{"formula": "CaNi3Si2", "sg": "P6/mmm", "case": "+2% biaxial strain in the (10-10) plane, other dimensions held", "xc": "r2SCAN", "density of states within about 0.2 eV of the Fermi level [states/eV per atom]": 0.616, "energy relative to the unstrained cell [meV/atom]": 11.44, "mean in-plane stress, positive in tension [GPa]": 6.533}
{"formula": "InSbSeTe2", "sg": "R3m", "xc": "r²SCAN+D3(BJ)", "hole mass (harmonic mean over directions) [m_e]": 0.347, "median energy of the optical transitions [eV]": 2.456}
{"formula": "cubic Rb2MnFeC6N6", "sg": "Fm-3m", "case": "-0.5% [111] uniaxial strain", "xc": "AM05", "density of states within about 0.4 eV of the Fermi level [states/eV per atom]": 0.269, "spin polarisation near the Fermi level [%]": -88.70, "largest spin moment on one atom [μB]": 0.871}
{"formula": "rhombohedral Ga4Al2PSb5", "sg": "R3", "case": "-4.5% biaxial strain parallel to (10-10)", "xc": "r²SCANh", "calculated smallest direct gap [eV]": 0.501}
{"formula": "trigonal vanadium chromium aluminum carbide (V3CrAl2C2)", "sg": "P3m1", "xc": "r2SCAN", "density of states within about 0.2 eV of the Fermi level [states/eV per atom]": 0.564}
{"formula": "cubic intermetallic PdAl2", "sg": "Fm-3m", "xc": "vdW-DF3-opt1", "elastic constant C44 [GPa]": 39.22, "Poisson's ratio (Hill average)": 0.363, "longitudinal speed of sound in a polycrystal [km/s]": 5.608, "transverse speed of sound in a polycrystal [km/s]": 2.603, "elastic Debye temperature [K]": 338.8}
{"formula": "CaRuCuSi2", "sg": "I-4m2", "case": "-0.5% biaxial strain in the (001) plane", "xc": "optB88-vdW", "density of states within about 0.2 eV of the Fermi level [states/eV per atom]": 0.550}
{"formula": "monoclinic Y4AsC2Se", "sg": "P2/m", "xc": "PBEsol", "bulk modulus [GPa]": 104}
{"formula": "rhombohedral manganese platinum sulfide (MnPtS2)", "sg": "R-3m", "xc": "PBEsol+DMFT", "largest lasting moment of a d shell in the paramagnet [μB]": 1.737, "largest instantaneous moment of a d shell [μB]": 2.372}
{"formula": "rhombohedral intermetallic AgCu", "sg": "R-3m", "case": "-0.75% [0001] uniaxial strain", "xc": "MACE-MPA-0 (machine-learned potential)", "energy relative to the unstrained cell [meV/atom]": 0.351, "uniaxial stress, positive in tension [GPa]": -0.978}
{"formula": "tetragonal K2ZrI4Br2", "sg": "I4/m", "xc": "TM", "remark": "doubtful", "electron effective mass [electron masses]": 1.16}
{"formula": "monoclinic C8H10P2", "sg": "P21/c", "case": "pressurized to 2 GPa", "xc": "HSE06+D3(BJ)", "remark": "doubtful", "electron effective mass [electron masses]": 1.51}
{"formula": "NiHgF6", "sg": "R-3", "xc": "PBE0", "calculated band gap [eV]": 3.90}
{"formula": "rhombohedral As4Te3", "sg": "R-3m", "xc": "r2SCAN", "density [g/cm³]": 6.072, "mean distance to the nearest neighbour [Å]": 2.778, "lattice constant a [Å]": 3.992, "lattice constant c [Å]": 40.58, "mean distance from the As site to its first shell of neighbours [Å]": 2.800}
{"formula": "orthorhombic intermetallic Sc6ZrNb", "sg": "Pmm2", "xc": "PBEsol", "density of states within about 0.2 eV of the Fermi level [states/eV per atom]": 1.427}
{"formula": "orthorhombic intermetallic VRh", "sg": "Pmma", "case": "in the NbRh lattice", "xc": "PBEsol", "density of states within about 0.2 eV of the Fermi level [states/eV per atom]": 1.365, "mean Fermi velocity [10⁵ m/s]": 2.955, "spin polarisation near the Fermi level [%]": -2.37, "largest spin moment on one atom [μB]": 0.663}